Computed values

compound  symmetry  case  functional  result
Mg4RhAg3  Im-3m  -  r²SCAN  crystal density 6.39 g/cc; decomposition energy (negative if stable) 27 meV per atom; cohesive energy (E_coh) 2.88 eV atom⁻¹; N(E_F) 0.48 per eV per atom
monoclinic Hf15LiGe16  Cm  non-spin-polarized  r²SCAN  crystal density 11.01 g/cc; cohesive energy (E_coh) 5.62 eV atom⁻¹; N(E_F) 0.355 per eV per atom
CsSb2Se4  P-1  -  r2SCAN+rVV10  crystal density 5.29 g/cc; decomposition energy (negative if stable) -17 meV per atom; cohesive energy (E_coh) 3.07 eV atom⁻¹
Tl2GeF6  P-3m1  -  r²SCAN  crystal density 6.92 g/cc; decomposition energy (negative if stable) -57 meV per atom; cohesive energy (E_coh) 3.94 eV atom⁻¹
cubic Re2Mo3C  P4132  -  r²SCAN  crystal density 13.59 g/cc; decomposition energy (negative if stable) 82 meV per atom; cohesive energy (E_coh) 6.59 eV atom⁻¹; N(E_F) 0.80 per eV per atom
Li2Pt5Si3  Cmc21  -  r²SCAN  crystal density 12.23 g/cc; decomposition energy (negative if stable) 21 meV per atom; cohesive energy (E_coh) 5.33 eV atom⁻¹; N(E_F) 0.29 per eV per atom
In3AlP4  P-4m2  -  r²SCAN  crystal density 4.23 g/cc; decomposition energy (negative if stable) 13 meV per atom; cohesive energy (E_coh) 3.50 eV atom⁻¹
TaPt6Zn  P4/mmm  -  r²SCAN  crystal density 19.38 g/cc; decomposition energy (negative if stable) -46 meV per atom; cohesive energy (E_coh) 6.09 eV atom⁻¹; N(E_F) 0.50 per eV per atom
monoclinic Zn8AsP7Se8S16  Cm  -  r2SCAN+D4  crystal density 3.83 g/cc; decomposition energy (negative if stable) 35 meV per atom
tetragonal TiBaN2  P4/nmm  -  r²SCAN  crystal density 5.55 g/cc; decomposition energy (negative if stable) -117 meV per atom; cohesive energy (E_coh) 5.60 eV atom⁻¹
orthorhombic AlGaO3  Pna21  -  r2SCAN+rVV10  crystal density 5.03 g/cc; decomposition energy (negative if stable) 28 meV per atom; cohesive energy (E_coh) 5.80 eV atom⁻¹
cubic SnCd32Te31  P-43m  -  r2SCAN+rVV10  crystal density 5.74 g/cc; cohesive energy (E_coh) 2.38 eV atom⁻¹
hexagonal Ti2SiB  P63/mmc  -  r²SCAN  crystal density 4.02 g/cc; cohesive energy (E_coh) 5.59 eV atom⁻¹; N(E_F) 0.283 per eV per atom
rhombohedral TaSe  R-3m  -  r2SCAN+D4  crystal density 10.13 g/cc; decomposition energy (negative if stable) 61 meV per atom; N(E_F) 0.34 per eV per atom
monoclinic NbNa2RbO4  P21/m  -  r²SCAN  crystal density 3.49 g/cc; decomposition energy (negative if stable) 73 meV per atom; cohesive energy (E_coh) 4.93 eV atom⁻¹
monoclinic Sn2La2O7  P21/c  -  r2SCAN+rVV10  crystal density 6.44 g/cc; decomposition energy (negative if stable) 205 meV per atom; cohesive energy (E_coh) 5.89 eV atom⁻¹
tetragonal ScLiO2  I41/amd  -  r²SCAN  crystal density 3.44 g/cc; decomposition energy (negative if stable) -67 meV per atom; cohesive energy (E_coh) 6.07 eV atom⁻¹
tetragonal boropollucite CsSi2BO6  -  -  r²SCAN  crystal density 3.56 g/cc; decomposition energy (negative if stable) -35 meV per atom; cohesive energy (E_coh) 6.18 eV atom⁻¹
tetragonal Lu3S4  I4/mmm  -  r²SCAN  crystal density 7.10 g/cc; decomposition energy (negative if stable) 40 meV per atom; cohesive energy (E_coh) 5.79 eV atom⁻¹; N(E_F) 0.21 per eV per atom
cubic V4Cu3YO12  Im-3  -  r²SCAN  crystal density 5.79 g/cc; decomposition energy (negative if stable) 59 meV per atom; cohesive energy (E_coh) 5.71 eV atom⁻¹; N(E_F) 0.32 per eV per atom
orthorhombic La5N4  Immm  -  r²SCAN  crystal density 6.68 g/cc; decomposition energy (negative if stable) 21 meV per atom; cohesive energy (E_coh) 5.67 eV atom⁻¹; N(E_F) 0.40 per eV per atom
ErPdSn  P-62m  -  r²SCAN  crystal density 10.27 g/cc; decomposition energy (negative if stable) -92 meV per atom; N(E_F) 0.34 per eV per atom
LaRuGa2  Cmcm  -  r²SCAN  crystal density 7.90 g/cc; decomposition energy (negative if stable) 52 meV per atom; cohesive energy (E_coh) 4.57 eV atom⁻¹; N(E_F) 0.39 per eV per atom
CaY2O4  Pnma  -  r²SCAN  crystal density 4.85 g/cc; decomposition energy (negative if stable) 61 meV per atom; cohesive energy (E_coh) 6.71 eV atom⁻¹